BaPbSn2Se4 [P2/m]
functional: DFT-r2SCAN
r2SCAN-calculated gap in the absence of spin-orbit effects: 0.58 eV

Ga$_{2}$Mg$_{2}$Se$_{4}$S [P$\bar{3}$m1, No. 164]
functional: r2SCAN+rVV10
first-order pressure coefficient of the electronic gap: 59.7 meV/GPa
calculated derivative of the band gap with respect to ln V: -2.30 eV
calculated volume deformation potential of the minimum direct band gap: -2.30 eV
incompressibility K: 38.6 GPa

PtSbP [P213]
functional: DFT-r2SCAN
principal EFG component V$_{zz}$ at the Sb site: 10.9 ×10²¹ V/m²
asymmetry parameter of the electric field gradient at Sb: 0.00
absolute value of the nuclear quadrupole coupling constant of antimony: 143 MHz
highest nuclear quadrupole resonance frequency of antimony: 42.8 MHz
principal EFG component V$_{zz}$ at the P site: 1.49 ×10²¹ V/m²
asymmetry parameter of the electric field gradient at P: 0.00

CuNi$_{4}$Ca [P$\bar{6}$m2, No. 187]
functional: DFT-r2SCAN
interband part of Im ε(ω) at a photon energy of 3 eV: 11
interband part of Im ε(ω) at a photon energy of 5 eV: 5.0

Mn5S8 [C2/m]
functional: DFT-r2SCAN
minimum manganese–sulfur bond distance d$_{min}$: 2.32 angstrom

YPd3Au4 [Immm]
functional: DFT-r2SCAN
volume: 17.4 A^3/atom

BaAl2(P2O7)2 [P-1]
functional: DFT-r2SCAN
stiffness coefficient c$_{44}$: 62.0 GPa
stiffness coefficient c$_{55}$: 51.5 GPa
stiffness coefficient c$_{66}$: 60.5 GPa
stiffness coefficient c$_{14}$: 0.0 GPa
stiffness coefficient c$_{15}$: 8.9 GPa
stiffness coefficient c$_{16}$: -1.6 GPa

PtCeGe [Pmmn, No. 59]
functional: DFT-r2SCAN
number of electrons in occupied 5d states per Ce atom: 2.2
cerium 5d band centre (filled states only, Fermi level at zero): -2.94 eV
number of electrons in occupied 4f states per Ce atom: 1.2
cerium 4f band centre (filled states only, Fermi level at zero): -0.40 eV
number of electrons in occupied 5d states per Pt atom: 8.9
platinum 5d band centre (filled states only, Fermi level at zero): -3.57 eV

ThEuF$_{6}$ [Cmme, No. 67]
functional: DFT-r2SCAN
E_above_hull: 13 meV/atom
atomization energy per atom: 5.97 eV atom⁻¹
calculated density: 6.33 g/cm^3
ΔH$_{f}$ (incl. SOC): -4.292 eV atom⁻¹

C$_{14}$H$_{16}$O$_{2}$Pd [C222$_{1}$, No. 20]
functional: r2SCAN+rVV10
electron effective mass m$_{e}$* along the c direction: 4.1 m₀
m$_{e}$*[010]: 9.0 m₀
effective electron mass in the a direction: 32 m₀

Rb2TeO4 [C2/m]
functional: DFT-r2SCAN
hole effective mass m$_{h}$* at 6° from [100]: 5.5 m₀
effective hole mass along a direction tilted 6° from the normal to the a–b plane: 11 m₀
hole eff. mass (b direction): 16 m₀

PdCa$_{3}$N [Pm$\bar{3}$m, No. 221]
functional: DFT-r2SCAN
plasma frequency: 3.69 eV
rms band velocity at the Fermi level: 4.89 ×10⁵ m/s
product of resistivity and mean free path: 20.0 ×10⁻¹⁶ Ω m²

14H-SiC
functional: r2SCAN+SOC
spin splitting ΔE$_{VB}$: 0.00 meV
conduction-band spin splitting Δ$_{c}$: 0.00 meV

BiCaO$_{2}$Cl [P2$_{1}$/m, No. 11]
functional: DFT-r2SCAN
hole eff. mass (7° from [101]): 1.7 m₀
hole eff. mass (b direction): 2.0 m₀
hole eff. mass (19° from [10$\bar{1}$]): 2.8 m₀

In$_{2}$Ag$_{8}$Mg [C2/m, No. 12]
functional: DFT-r2SCAN
absolute value of the nuclear quadrupole coupling constant of indium: 54.0 MHz
highest nuclear quadrupole resonance frequency of indium: 8.99 MHz

IrRuLa$_{2}$B$_{2}$N$_{2}$ [P$\bar{4}$m2, No. 115]
functional: DFT-r2SCAN
interband part of Im ε(ω) at a photon energy of 0.5 eV: 32
interband part of Im ε(ω) at a photon energy of 0.75 eV: 24
interband part of Im ε(ω) at a photon energy of 1 eV: 18
interband part of Im ε(ω) at a photon energy of 1.25 eV: 13
interband part of Im ε(ω) at a photon energy of 1.5 eV: 13
interband part of Im ε(ω) at a photon energy of 2 eV: 10